DFT results

| Crystal | Case | Method | Remark | Fermi level at the +1/0 charge-state crossover, relative to the monolayer MoS$_{2}$ VBM [eV] |
|---|---|---|---|---|
| S vacancy with added H near the interface of amorphous HfO$_{2}$ on monolayer MoS$_{2}$ | 1.5 Å from interface 1, on the MoS$_{2}$ monolayer side | TASK | one site in one model; the passivant doesn't stay bonded at the defect; its depth differs with its charge; a broken-symmetry spin state; the same calculation in HSE06 missed its lab check | 1.29 |